Task: estimate the LDA result for the (110) NiScMg surface in P4/mmm, #123 (9.0 Å film).
Answer: work function φ 3.72 eV

Task: estimate the r2SCAN result for the (010) Ru₂SrGe₂ surface in Fddd, #70 (7.8 Å film).
Answer: work function φ 4.11 eV